At the LDA (VWN) level, Zr4C2SeS (P-3m1) ((2+2) SL) (remark: doubtful: differences from other cells or methods may come from unequal k-meshes, smearings or other settings) shows a mean density of states in a window of roughly ±0.4 eV centred on EF of 0.232 states/eV per atom.

According to PBE, a sheet of SnSb2Te4 has a calculated minimum direct energy gap of 0.763 eV.

At the PBE level, NiCoFe2B4 (Pm) ((1+1) SL) shows an average distance from Co to its 7 nearest neighbors of 2.128 Å and an average distance from Ni to its 7 nearest neighbors of 2.145 Å.

According to HSE06, a sheet of WSSe (remark: doubtful) has a CBM depth below vacuum of 3.08 eV.

According to HSEsol, a 2D sheet of ZnSnTe2 (bilayer, 0° twist, Te atop Zn) (remark: doubtful) has a CBM depth below vacuum of 5.42 eV.

At the PBE+D3 level, a sheet of BiSbSTe2 (two layers, turned 180°, Te over Te) shows a calculated minimum direct energy gap of 0.835 eV.

According to PET-MAD-S 1.6+D3(BJ) (machine-learned potential), RbCsBr2 (P4/mmm) ((3+3) SL) has a mean atomic volume of 36.8 Å3/atom.

According to PBE, TaO2F (P4/mmm) has a mean atomic volume of 15.5 Å3/atom.